| formula | symmetry | system | method | remark | magnetization M [μB per atom] | measured |
|---|---|---|---|---|---|---|
| TiFe5O8 | R-3m | - | r²SCAN | - | 0.2 | - |
| VReSe4 | P-6m2, No. 187 | - | PBE+D3(BJ) | - | 0.1 | - |
| TiNbO4 | I-4m2 | - | GGA-PBE | - | 0.1 | - |
| L12 Fe3Pd | Pm-3m, No. 221 | P = 3 GPa, initial structure Pm-3m | RPBE | - | 2.1 | - |
| Ag2MnSnS4 | I-42m | +2% biaxial strain in the (001) plane, other dimensions held | revPBE | - | 0.6 | - |
| MoNiSi | F-43m, No. 216 | - | GGA-PBEsol | - | 0.4 | - |
| MnPdTi2O6 | R3 | on the lattice of MnNiTi2O6 | GGA-PBE | - | 0.5 | - |
| HfCoNiSi2 | I-4m2, No. 119 | +2.4% biaxial strain parallel to (110) | RPBE | - | 0.1 | - |
| Fe4Co | Fmmm, No. 69 | +2% (001) biaxial strain, out-of-plane dimension fixed | GGA-PBEsol | - | 2.3 | - |
| Cs2Co2O3 | Pnma, No. 62 | - | r²SCAN | - | 0.0 | - |
| WCrO4 | Cmmm, No. 65 | - | SCAN | - | 0.0 | - |
| NaMgCo6Si4 | Imm2 | - | GGA-PBE | - | 0.0 | - |
| SrNi2Nb2O9 | Aea2, No. 41 | - | r²SCAN | - | 0.4 | - |
| Cr3PO7 | R3m, No. 160 | - | GGA-PBE | - | 0.8 | - |
| cubic SRO | Pm-3m, No. 221 | - | revTPSS | - | 0.0 | SrRuO3 (Pnma): saturation moment per atom = 0.32 μB |
| KYVO4 | Pbcm | - | PBE+U | - | 0.0 | - |
| MnGaAlS4 | - | two-dimensional structure | GGA-PBEsol | not the ground state | 0.6 | - |
| VMoS2Se2 | P3m1 | +0.75% biaxial strain in the (0001) plane | PBE+D3(BJ) | - | 0.1 | - |
| SrCaVO4 | I4mm, No. 107 | - | GGA-PBE | - | 0.1 | - |
| B2 MnZn | - | +1.6% biaxial strain parallel to (001) | RPBE | - | 0.0 | - |
| Cu3Co | Cmmm, No. 65 | - | GGA-PBE | - | 0.3 | - |
| Ce2BiO2 | I4/mmm, No. 139 | +3% biaxial strain parallel to (100) | GGA-PBEsol | - | 0.2 | - |
| V2AgO4 | Pmma | - | PBE+U | - | 0.4 | - |
| NiMgTi2O6 | R3 | - | GGA-PBEsol | - | 0.2 | - |
| Na2Ni2O3F2 | C2, No. 5 | - | PBE+U | - | 0.0 | - |
| CrTiN2 | P4/mmm | - | r²SCAN | - | 0.6 | - |
| CdCuO2 | P3m1, No. 156 | - | RPBE | - | 0.1 | - |
| Sc2MnS4 | Fd-3m | +1.6% uniaxial strain along [001] | HSE | - | 0.7 | - |
| Ge2VBiS5 | P3m1, No. 156 | - | r²SCAN | - | 0.2 | - |
| PtNi3 | Pmmm, No. 47 | +2.4% strain applied along the [010] axis | WC | - | 0.6 | unstrained Ni0.75Pt0.25 (alloy): saturation moment per atom = 0.44 μB |
| α-BFO | - | - | GGA-PBE | - | 0.0 | BiFeO3 (perovskite): saturation moment per atom = 0.01 μB (in a saturating field, 5 K, weak ferromagnetism of canted antiferromagnet, epitaxial film, SQUID magnetometry) |
| Re2S3Se | P3m1, No. 156 | - | LDA (VWN) | - | 0.0 | - |